Cs5GdS4 (I-4)
functional: GGA-PBE
maximum local magnetic moment: 6.90 μ_B
magnetization: 0.19 T
min(E_non-FM) − EFM: 0.0 meV per magnetic atom

monoclinic NaFeO₂ (sodium ferrite) (No. 15)
functional: r²SCAN+U
E_form: -1.7 eV atom⁻¹
measured: NaFeO2 (orthorhombic, Pna21): formation enthalpy -698.3 kJ/mol (298 K)

monoclinic As1 K1 O5 Tc1 (No. 15)
functional: r2SCAN meta-GGA
volume per atom: 13 Å³/atom

monoclinic Ba2 Cu4 S10 Zr3 (No. 12)
functional: r²SCAN+rVV10
calculated density: 4.48 g/cm³
formation energy with respect to competing phases: 18 meV atom⁻¹
cohesive energy per atom: 5.15 eV atom⁻¹

cubic Al1 N1 Ni3 O3 (No. 221)
functional: r2SCAN meta-GGA
total magnetic moment per atom: 0.0 μB/atom

cubic Eu1 H3 Rh1 (No. 221)
functional: r2SCAN meta-GGA
shear modulus G: 46 GPa
elastic modulus: 123 GPa

hexagonal N1 Si3 Ta5 (No. 193)
functional: r2SCAN meta-GGA
calculated density: 12.93 g/cm³
formation energy with respect to competing phases: 57 meV atom⁻¹
cohesive energy per atom: 7.26 eV atom⁻¹
DOS at the Fermi level: 0.33 per eV per atom

rhombohedral Be1 C1 N2 (No. 160)
functional: HSE06+D3
total magnetic moment per atom: 0.0 μB/atom

monoclinic Ba1 Mg5 P4 (No. 11)
functional: r²SCAN+rVV10
calculated band-gap energy: 1.5 eV

tetragonal Rh4 Si7 Zr4 (No. 139)
functional: r2SCAN meta-GGA
calculated density: 6.97 g/cm³
formation energy with respect to competing phases: 9 meV atom⁻¹
cohesive energy per atom: 6.11 eV atom⁻¹
DOS at the Fermi level: 0.41 per eV per atom

monoclinic F5 Mo1 Sn1 (No. 15)
functional: a study of an altermagnet's splitting in HSE06 (with r²SCAN+U's k-mesh correction)
average altermagnetic spin splitting (HSE06): 0.028 eV

monoclinic As3 Np1 Pu1 Te1 (No. 11)
functional: r2SCAN meta-GGA
remark: the magnetic order is undecided
maximum local magnetic moment: 4.80 μ_B
magnetization: 0.39 T
magnitude of the spin polarisation of the Fermi-level density of states: 54 %
min(E_non-FM) − EFM: -5 meV per magnetic atom

rhombohedral Co₂(OH)₃Br (cobalt hydroxybromide) (No. 166)
functional: r2SCAN meta-GGA
remark: the magnetic order is undecided
total magnetic moment per atom: 0.3 μB/atom

Cs3SnF5 (I4cm)
functional: r2SCAN meta-GGA
calculated band-gap energy: 4.1 eV

rhombohedral Cr1 Cu1 F6 (No. 148), transition: Curie
functional: PBE+U linear response, Monte Carlo
TC from linear-response Jij: 395 K

orthorhombic Al1 F6 Lu1 (No. 74)
functional: r2SCAN meta-GGA
E_form: -4.1 eV atom⁻¹

tetragonal Be1 Co2 Ni3 (No. 123)
functional: r2SCAN meta-GGA
E_form: -0.1 eV atom⁻¹

trigonal BaSb₂O₆ (barium antimonate) (No. 162)
functional: r2SCAN meta-GGA
calculated density: 5.56 g/cm³
formation energy with respect to competing phases: -155 meV atom⁻¹
cohesive energy per atom: 4.76 eV atom⁻¹

rhombohedral Cs2 Mg1 O8 Sn3 (No. 166)
functional: r2SCAN meta-GGA
E_form: -2.0 eV atom⁻¹

tetragonal Be₃As₂ (beryllium arsenide) (No. 122)
functional: r²SCAN+rVV10
volume per atom: 15 Å³/atom

ZrV2O7 (R-3)
functional: r2SCAN meta-GGA
calculated density: 2.61 g/cm³
formation energy with respect to competing phases: -41 meV atom⁻¹
cohesive energy per atom: 6.38 eV atom⁻¹
measured: ZrV2O7 (cubic, Pa-3): density 3.0223 g/cm³ (ceramic, 300 K, XRD Rietveld refinement)

orthorhombic Ag1 S2 Y1 (No. 19)
functional: r2SCAN meta-GGA
E_form: -1.6 eV atom⁻¹

trigonal Co3 H2 O9 V2 (No. 164)
functional: r²SCAN+U
remark: the magnetic order is undecided
maximum local magnetic moment: 2.58 μ_B
magnetization: 0.48 T
min(E_non-FM) − EFM: 0.0 meV per magnetic atom

VSeS (P63mc)
functional: r²SCAN+rVV10
remark: the magnetic order is undecided
maximum local magnetic moment: 0.95 μ_B
magnetization: 0.00 T
min(E_non-FM) − EFM: -1 meV per magnetic atom

rhombohedral MgFe₂O₄ (magnesium ferrite) (No. 160)
functional: PBE+U
phonon frequency with the largest IR intensity: 301 cm⁻¹
band strength A of the most intense infrared absorption: 1387 km/mol per formula unit
volume-normalized sum of all IR mode intensities: 74.72 km/mol per Å³
relative contribution of the strongest band to the total infrared intensity: 24 %
frequency of the highest optical mode at q = 0 neglecting LO–TO splitting: 639 cm⁻¹

orthorhombic Pd1 Sb1 Sr1 (No. 62)
functional: GGA-PBE
total magnetic moment per atom: 0.0 μB/atom

Ba2FeRhO6 (R-3m)
functional: r²SCAN+U
total magnetic moment per atom: 0.2 μB/atom

trigonal F3 Mn2 (No. 162)
functional: r²SCAN+U
maximum local magnetic moment: 4.26 μ_B
magnetization: 0.00 T
min(E_non-FM) − EFM: -81 meV per magnetic atom

rhombohedral C1 F2 Mo2 (No. 166)
functional: r²SCAN+rVV10
volume per atom: 12 Å³/atom

orthorhombic RbPbF₃ (rubidium lead fluoride) (No. 62)
functional: r2SCAN meta-GGA
calculated density: 5.96 g/cm³
formation energy with respect to competing phases: 9 meV atom⁻¹
cohesive energy per atom: 3.93 eV atom⁻¹

tetragonal Sb2 Si1 Ti5 (No. 140)
functional: GGA-PBE
total magnetic moment per atom: 0.0 μB/atom

orthorhombic Cl2 H2 Si1 (No. 63)
functional: HSE06 hybrid DFT
calculated minimum direct energy gap: 6.92 eV